Computed values

Crystal & Symmetry & System & Method & Remark & Result & experiment \\
\hline
Mo3ReS6Se2 & Cm & -2.25% biaxial strain in the (100) plane & DFT-LDA & - & electronic density of states near the Fermi level (within about 0.4 eV) 0.215 states/eV per atom & - \\
ScB$_2$N$_3$ & Cmcm & at 4 GPa & rev-vdW-DF2 & - & direction-averaged hole mass m$_h$ (harmonic mean) 0.930 m_0 & - \\
SrPbHfTiO$_6$ & Pmmm & +3% biaxial strain in the (001) plane & DFT-LDA & - & CBM effective mass 0.68 m_0 & - \\
WMoN2 & Pmm2 & +2% uniaxial strain along [100] & r2SCAN meta-GGA & - & a 2.916 Å; lattice constant b 2.857 Å; lattice parameter c 4.947 Å; density 12.40 g/cm³; mean nearest-neighbor separation 2.174 Å; shortest N–neighbor distance in the first coordination shell 2.148 Å & - \\
MgZnGe2O4 & Pm & Pm order with 58% unlike pairs & MACE-MPA-0 (machine-learned potential) & - & cell volume per atom 14.8 Å3/atom & - \\
TaWAs$_2$ & Pmm2 & -0.5% uniaxial strain along [001] & r2SCAN meta-GGA & - & theoretical band-gap energy 0.00 eV & - \\
ordered SnS$_{0.25}$Se$_{0.75}$ & Pm & - & rVV10 & doubtful: the k-mesh, or the interpolation on it, may be too coarse & a 4.270 Å; lattice constant b 4.251 Å; lattice parameter c 12.26 Å; density 5.552 g/cm³; mean nearest-neighbor separation 2.942 Å & - \\
Ba$_2$ZrTiSe$_6$ & P$\bar{3}$m1 & at 1.5 GPa & DFT (PBEsol) & - & a 6.945 Å; lattice parameter c 6.053 Å; density 5.830 g/cm³; mean nearest-neighbor separation 2.748 Å; shortest Zr–neighbor distance in the first coordination shell 2.640 Å; first-shell Zr bond distance (max.) 2.640 Å & - \\
AuCuSn2 & P-31m & -1.2% uniaxial strain along [1-100] & PBE+D3(BJ) & - & electronic density of states near the Fermi level (within about 0.4 eV) 0.349 states/eV per atom; E$_{strain}$ 0.648 meV atom⁻¹; applied uniaxial stress (σ > 0 for tension) -0.741 GPa & - \\
BaCaTi$_2$O$_6$ & P4mm & - & DFT (PBE) & doubtful & CBM effective mass 0.71 m_0 & - \\
NaCuSe & P4/nmm & +0.8% biaxial strain in the (110) plane & DFT (PBE) & - & lowest zone-center optical phonon frequency (negative if imaginary) 42.69 cm^-1 & - \\
Ag3SI & R32 & - & HSE06@PBE & - & theoretical lowest direct bandgap 1.863 eV & Ag3SI (α, Im-3m): optical gap 1.47 eV (298 K, quenched, photoacoustic spectroscopy) \\